Simulation summary

K2Hg(BrO3)2(NO3)2 in Pnnm was studied in r2SCAN, where its n(K 3p) per atom summed over filled states equals 6.0, its occupied K 3p band center relative to the valence band maximum equals -11.11 eV, its n(Hg 5d) per atom summed over filled states equals 9.9, its occupied Hg 5d band center relative to the valence band maximum equals -4.66 eV, its n(N 2p) per atom summed over filled states equals 1.8 and its occupied N 2p band center relative to the valence band maximum equals -7.81 eV.